Computed values

According to PBE, monoclinic Ti<sub>2</sub>ZrV<sub>2</sub>N<sub>5</sub> (space group No. 8) has an average of the 6 shortest interatomic distances from the V site of 2.135 Å.
According to r2SCAN+SOC, Pb2SnTiO6 (space group Fm-3m) (-0.75% biaxial strain in the (001) plane) has a hole effective mass (harmonic mean over directions) of 0.528 mₑ, an E(ε) − E(0) of 1.502 meV per atom and an avg. in-plane stress (+ = tension) of -2.535 GPa.